Computed values

MgCd3Se4 (space group P-43m) was studied in DFT-r2SCAN, where its cell volume per atom equals 28.2 Å³/atom. Within PET-OMat-S (machine-learned potential), Pd2Co3 (space group I4/mmm) is found to have a cell volume per atom of 12.7 Å³/atom. Sc2HgAl (space group No. 123) was studied in PET-OMAD-S (machine-learned potential), where its max. Γ phonon freq. (computed cell) equals 289.2 cm-1. Within DFT-r2SCAN, MgGa2SnN4 (space group No. 121) (remark: without LO-TO splitting) is found to have a highest optical phonon frequency at Γ of 666 cm-1. AuAs (space group No. 139) was studied in PET-MAD-S 1.6 (machine-learned potential), where its cell volume per atom equals 20.1 Å³/atom. NbVF6 (space group No. 139) (+1% strain applied along the [110] axis) was studied in DFT-HSE06, where its cell volume per atom equals 16.7 Å³/atom. Within WC, K5AuIBr3 (space group Cm) (remark: doubtful: it includes the strain energy of another functional's geometry) is found to have a mixing energy relative to K5AuI4 and K5AuBr4 in the C2/m structure of 2.784 meV/atom. Within DFT-PBEsol, Ti3NiPd2Ge3 (space group No. 38) (+4.5% strain applied along the [100] axis) is found to have a DOS within ~0.2 eV of E_F of 0.670 states/eV per atom, an E(ε) − E(0) of 13.37 meV/atom and an axial stress under uniaxial loading (tensile positive) of 6.567 GPa.